{"compound": "Al3InAs4", "space_group": "P-43m", "system": "Cr_{Al}, an ordered alloy", "method": "r2SCAN with HSE06 band edges", "remark": "such peaks were too low in GaN; this method missed its lab check on levels", "emission peak if radiative (hole capture at charge -1) [eV]": 1.05}
{"compound": "reaction TaH(NH2)Cp2* → TaHCp2(NH)* + H* on N-terminated ε-TaN(10-11)", "method": "rev-vdW-DF2", "remark": "this method puts whole depositions too far uphill; an adsorbate's ring lies on the surface, and has nearly left its metal", "reaction energy (each species adsorbed separately) [eV]": -1.56}
{"compound": "the reactant complex of the gas-phase oxidative addition W(CO)5 + HF → WHF(CO)5", "system": "singlet", "method": "ωB97M-V//ωB97X-D3(BJ)", "remark": "not checked against measurements", "enthalpy at 298 K relative to the separated reactants [kJ/mol]": -45.0}
{"compound": "(0001) Al0.25Ga0.75N capped with Al2O3", "system": "Al atom (bonded to 4 O at 1.86 to 2.08 Å; 1.6 Å from the defect's centre; 4.1 Å into the amorphous Al2O3 from the interface at the Ga face (0001) of Al0.25Ga0.75N) at an O vacancy (charge 0; 3.6 Å into the amorphous Al2O3 from the interface at the Ga face (0001) of Al0.25Ga0.75N) in a stack", "method": "r2SCAN ΔSCF on HSE06 geometries", "remark": "atoms' shifts narrowly missed their lab check; one small model of the interface; the glass has partly ordered; the frozen core made Al's shifts 12% off in test molecules", "core-level Al 2p binding-energy shift (relative to the same atom without the defect) [eV]": -0.96}
{"compound": "reaction Ru(Me-amd)2(CO)2* → Ru(CH3NC(CH3)NCH2)(Me-amd)(CO)2* + H* on Al-terminated RuAl(100) precovered with 22.3 Ru per nm²", "system": "1.61 nm² cell, Me-amd: N,N'-dimethylacetamidinate", "method": "rev-vdW-DF2", "remark": "this method missed its lab check on clean surfaces' barriers; the search may have missed a lower arrangement of the layer; it binds differently on the clean surface", "energy of the transition state less that on the clean surface, both relative to the gas [eV]": -5.57}
{"compound": "a single Rh adatom at a B step (with a triangular microfacet) of Zn(0001)", "method": "DFT (PBEsol)", "remark": "the same calculation in r2SCAN+rVV10 missed its lab check on barriers; probably depends on the cell's size", "hopping barrier on the upper terrace [eV]": 0.941}
{"compound": "aqueous conversion of [Fe(C5H8NO4)(OH)(H2O)3]⁺ (octahedral, sextet, ligand bound by 1 amine N and 1 carboxyl O, protonated at carboxyl O) to [Fe(C5H8NO4)(OH)(H2O)4]⁺ (octahedral, sextet, ligand bound by 1 carboxyl O, protonated at amine N)", "system": "balanced by liquid water; ligand, in any protonation state: L-glutamate", "method": "ωB97M-V/SMD//B3LYP-D4 with no outer waters", "remark": "not checked against measurements", "standard Gibbs energy change at 25 °C [kJ/mol]": 11.9}
{"compound": "adsorbate-free Pd (111) facet", "system": "surface Pd atom (bonded to 9 Pd, and to O of the adsorbate; 0.1 Å above the adsorbate-free surface's top heavy atom) beside intact adsorbed HCOOH, coverage 0.95 per nm²", "method": "PBEsol ΔSCF on r2SCAN+rVV10 geometries", "core-level Pd 3d5/2 binding energy (from the Fermi level, calibrated to one measured line) [eV]": 335.04, "core-level Pd 3d5/2 binding-energy shift (relative to the substrate's own line) [eV]": -0.05}
{"compound": "SiH4* → SiH3* + H*, Ni/Si-terminated NiSi(111), 1.9 Me-amd nm⁻² precoverage", "system": "1.54 nm² cell, Me-amd: N,N'-dimethylacetamidinate", "method": "rev-vdW-DF2", "remark": "this method missed its lab check on clean surfaces' barriers; the layer rearranges into a higher form than its reference, and a lower one may exist; the search may have missed a lower arrangement of the layer", "reverse activation barrier from the separately adsorbed products [eV]": 1.26}
{"compound": "gaseous GaH(OtBu)", "system": "name: (tert-butoxo)hydridogallium", "method": "binary-encounter-Bethe (BEB) theory on Hartree-Fock orbitals with an ωB97M-V threshold", "remark": "this method missed its lab check", "peak total electron-impact ionization cross section [Å²]": 15.2}
{"compound": "hexagonal GaN", "system": "(Be_{Ga}–Mn_{Ga}) defect complex, charge +1, Cs symmetry, further mode above the host's phonon bands: the only one, largest on an N with 1 Mn, 2 Ga and 1 Be as neighbours", "method": "DFT (r2SCAN)", "harmonic wavenumber [cm-1]": 770}
{"compound": "reaction SiH4* → SiH3* + H* on Si-terminated CoSi2(111) precovered with 6.3 CH2CHCH2 per nm²", "system": "1.12 nm² cell", "method": "optB88-vdW//rev-vdW-DF2", "remark": "the same calculation in rev-vdW-DF2 missed its lab check on clean surfaces' barriers; the surface itself rearranges; the barrier may be too high, as the path starts above the reactants' lowest state; the layer rearranges into a higher form than its reference, and a lower one may exist; the search may have missed a lower arrangement of the layer; the barrier may be too low, as DFT didn't follow the whole path", "activation barrier from the adsorbed reactant [eV]": 2.31}